First-principles data

Hf3SnO8 (Pmm2), +1% uniaxial strain along [100]; DFT (PBE) (remark: doubtful); hole effective mass (harmonic mean over directions): 1.536 m_0
SiWO5 (I4mm, #107), under 5 GPa; HSE06@PBE; calculated Eg: 3.63 eV
In3Ag2 (C2/m, #12); SevenNet-0 (machine-learned potential); bulk modulus: 50 GPa
ZrS2 (zirconium disulfide) (Fm-3m, #225); PET-MAD-S 1.6 (machine-learned potential); formation energy from the elements: -1.52 eV/atom; vs lab value: ZrS2 (α, P-3m1): formation enthalpy -577.39 kJ/mol (298 K)